{"compound": "amorphous In2O3", "system": "72 In atoms, defect-free, quenched sample 7", "method": "DFT (r2SCAN)", "remark": "such values missed their lab check, which had only other elements; a learned potential made the glass", "mean size of the quadrupole coupling C_Q of ¹¹⁵In (over all) [MHz]": 203, "mean size of the quadrupole coupling C_Q of ¹¹⁵In (over the 6 bonded to 4 O) [MHz]": 250, "mean size of the quadrupole coupling C_Q of ¹¹⁵In (over the 32 bonded to 5 O) [MHz]": 226, "mean size of the quadrupole coupling C_Q of ¹¹⁵In (over the 34 bonded to 6 O) [MHz]": 174}
{"compound": "amorphous oxide of In and Zn in the atomic ratio 2:1", "system": "defect-free", "method": "r2SCAN with semicore states", "remark": "such values missed their lab check, which had only other elements; a learned potential made the glass", "mean size of the quadrupole coupling C_Q of ¹¹⁵In (mean over 8 quenched samples) [MHz]": 214, "mean size of the quadrupole coupling C_Q of ¹¹⁵In (lowest of 8 quenched samples) [MHz]": 200, "mean size of the quadrupole coupling C_Q of ¹¹⁵In (highest of 8 quenched samples) [MHz]": 240, "scatter (1σ) of the mean size of the quadrupole coupling C_Q of ¹¹⁵In (over 8 quenched samples) [MHz]": 13}
{"compound": "In-Ga-Zn oxide (amorphous, 3:2:1 metal atomic ratio)", "system": "36 In atoms, pristine structure from quench run 7", "method": "DFT (r2SCAN)", "remark": "such values missed their lab check, which had only other elements; a learned potential made the glass", "mean size of the quadrupole coupling C_Q of ¹¹⁵In (over all) [MHz]": 195, "mean size of the quadrupole coupling C_Q of ¹¹⁵In (over the 13 bonded to 5 O) [MHz]": 254, "mean size of the quadrupole coupling C_Q of ¹¹⁵In (over the 22 bonded to 6 O) [MHz]": 162}
{"compound": "In-Ga-Zn oxide (amorphous, 2:1:1 metal atomic ratio)", "system": "36 In atoms, pristine structure from quench run 8", "method": "HSE06 on r2SCAN geometries", "remark": "such values missed their lab check, which had only other elements; a learned potential made the glass", "mean size of the quadrupole coupling C_Q of ¹¹⁵In (over all) [MHz]": 193, "mean size of the quadrupole coupling C_Q of ¹¹⁵In (over the 8 bonded to 5 O) [MHz]": 196, "mean size of the quadrupole coupling C_Q of ¹¹⁵In (over the 25 bonded to 6 O) [MHz]": 189}
{"compound": "amorphous oxide of In and Ga in the atomic ratio 1:5", "system": "12 In atoms, pristine structure from quench run 3", "method": "DFT (r2SCAN)", "remark": "such values missed their lab check, which had only other elements; a learned potential made the glass", "mean size of the quadrupole coupling C_Q of ¹¹⁵In (over all) [MHz]": 209, "mean size of the quadrupole coupling C_Q of ¹¹⁵In (over the 5 bonded to 5 O) [MHz]": 212, "mean size of the quadrupole coupling C_Q of ¹¹⁵In (over the 7 bonded to 6 O) [MHz]": 207}
{"compound": "In-Ga-Zn oxide (amorphous, 1:1:2 metal atomic ratio)", "system": "18 In atoms, pristine structure from quench run 8", "method": "DFT (r2SCAN)", "remark": "such values missed their lab check, which had only other elements; a learned potential made the glass", "mean size of the quadrupole coupling C_Q of ¹¹⁵In (over all) [MHz]": 206, "mean size of the quadrupole coupling C_Q of ¹¹⁵In (over the 8 bonded to 5 O) [MHz]": 213, "mean size of the quadrupole coupling C_Q of ¹¹⁵In (over the 8 bonded to 6 O) [MHz]": 173}
{"compound": "amorphous In-Zn oxide (In:Zn = 1:2)", "system": "24 In atoms, defect-free, quenched sample 3", "method": "DFT (r2SCAN)", "remark": "such values missed their lab check, which had only other elements; a learned potential made the glass", "mean size of the quadrupole coupling C_Q of ¹¹⁵In (over all) [MHz]": 180, "mean size of the quadrupole coupling C_Q of ¹¹⁵In (over the 9 bonded to 5 O) [MHz]": 203, "mean size of the quadrupole coupling C_Q of ¹¹⁵In (over the 14 bonded to 6 O) [MHz]": 169}